strained Mo–50W (glide component −0.5%, normal component +1%) by VASP (PBE) with the Peierls-Nabarro model → G 142 GPa, C′ 158 GPa, Peierls–Nabarro stress 4.43 GPa